{"formula": "Mn-Ni-Ga compound MnNi3Ga", "sg": "C2/c", "xc": "DFT-r2SCAN", "elongation ratio of the Wulff shape": 1.073, "flatness of the crystal's equilibrium form": 1.01, "⟨γ⟩_Wulff [J/m2]": 1.92, "ΔEf (5 nm particle) [eV per atom]": -0.101, "Wadell sphericity of the Wulff polyhedron": 0.94}
{"formula": "Ca-Sn-Bi compound Ca5Sn2Bi", "sg": "I4/mcm", "xc": "r²SCAN+rVV10", "elongation ratio of the Wulff shape": 1, "flatness of the crystal's equilibrium form": 1.131, "⟨γ⟩_Wulff [J/m2]": 0.80, "ΔEf (5 nm particle) [eV per atom]": -0.679, "Wadell sphericity of the Wulff polyhedron": 0.97}
{"formula": "V3SiN", "sg": "Cmcm", "xc": "DFT-PBEsol", "V/N [A^3/atom]": 11.1}
{"formula": "Er3Ni6Si2", "sg": "Im-3m", "xc": "DFT-r2SCAN", "remark": "4f moments left out", "net magnetic moment μ [μ_B/atom]": 0.00}
{"formula": "luzonite-type In3GaAs4", "sg": "P-43m", "case": "(110) surface", "xc": "r²SCAN+rVV10", "E_surf [J/m2]": 0.71}
{"formula": "Cu7Si", "sg": "Fm-3m", "case": "interstitial Ne", "xc": "DFT-r2SCAN", "remark": "with the framework broken", "single-atom neon binding energy in the host [eV]": -6.37}
{"formula": "lanthanum germanide La4Ge7", "sg": "C222_1", "case": "(1 0 0) slab", "xc": "DFT-r2SCAN", "E_surf [J/m2]": 0.76}
{"formula": "BaPtAs2O8", "sg": "C2/m", "xc": "r²SCAN, without spin-orbit coupling, over all directions", "average electron effective mass [m_e]": 1.76}
{"formula": "rock-salt vanadium monohydride", "case": "(3 1 1) slab", "xc": "DFT-r2SCAN", "E_surf [J/m2]": 1.77}
{"formula": "scandium gallium carbide Sc3GaC", "sg": "Pm-3m", "case": "(1 1 0) slab", "xc": "DFT-r2SCAN", "E_surf [J/m2]": 1.73}
{"formula": "Ti2WO6", "sg": "P21/c", "xc": "r²SCAN+U", "shear modulus G [GPa]": 104, "E-modulus [GPa]": 272}
{"formula": "La2NiSb2", "sg": "P63/mmc", "case": "temperature: 1200", "xc": "PET-MAD, by classical dynamics at 300 K", "coefficient of linear thermal expansion (CLTE) at room temperature from MD simulations using a universal machine-learning potential [ppm/°C]": 11.9}
{"formula": "scandium platinum germanide Sc4PtGe3", "sg": "Pmm2", "xc": "DFT-r2SCAN", "bulk modulus B [GPa]": 104}
{"formula": "lanthanum iridium oxide La4IrO7", "sg": "C2/m", "xc": "DFT-r2SCAN", "bulk modulus B [GPa]": 126}
{"formula": "TaCd8Zn7Si16P32", "sg": "I-4", "xc": "DFT-HSE06", "computed energy gap [eV]": 0.61}
{"formula": "Fe-Co-Al compound Fe4CoAl2", "sg": "R-3m", "case": "(0001) slab", "xc": "DFT-r2SCAN", "E_surf [J/m2]": 2.09}